DFT results

Within r2SCAN-D4//ωB97X-D3(BJ), the gas-phase dissociative electron attachment e⁻ + ZrEtCl2 → ZrEtCl⁻ + Cl (remark: not checked against measurements) is found to have a 0 K thermochemical limit for the reaction of 4.66 eV.

Within PBE0-D3(BJ)//ωB97X-D3(BJ), the gas-phase ion-pair formation e⁻ + Zn(allyl) → Zn⁺ + allyl⁻ + e⁻ (remark: not checked against measurements) is found to have a 0 K thermochemical limit for the reaction of 9.00 eV.

the gas-phase dissociative ionization e⁻ + TeH(NEtMe) → Te(NEtMe)⁺ + H + 2 e⁻ was studied in ωB97M-V//ωB97X-D3(BJ) (remark: not checked against measurements; a ground state's spin is unsure; spin-contaminated), where its 0 K thermochemical limit for the reaction equals 9.92 eV.

the gas-phase EI fragmentation pathway SiH2(CF3) + e⁻ → [SiH2]⁺ + CF3 + 2e⁻ was studied in r2SCAN-D4//ωB97X-D3(BJ) (remark: not checked against measurements), where its 0 K thermochemical limit for the reaction equals 11.63 eV.

the gas-phase dissociative ionization e⁻ + Al(tBu)3 → Al(tBu)2⁺ + tBu + 2 e⁻ was studied in ωB97M-V//ωB97X-D3(BJ) (remark: not checked against measurements), where its 0 K thermochemical limit for the reaction equals 8.65 eV.

the process e⁻ + AsO(OH)2 → AsO(OH)⁻ + OH (DEA, gas phase) was studied in r2SCAN-D4//ωB97X-D3(BJ) (remark: not checked against measurements), where its 0 K thermochemical limit for the reaction equals 0.68 eV.

the gas-phase dissociative ionization e⁻ + BMe(NMe2) → BMe⁺ + NMe2 + 2 e⁻ was studied in PBE0-D3(BJ)//ωB97X-D3(BJ) (remark: not checked against measurements), where its 0 K thermochemical limit for the reaction equals 12.86 eV.

Within B2GP-PLYP-D3(BJ)//ωB97X-D3(BJ), the gas-phase dissociative electron attachment e⁻ + NiCp(OH) → NiCp + OH⁻ (remark: not checked against measurements) is found to have a 0 K thermochemical limit for the reaction of 1.75 eV.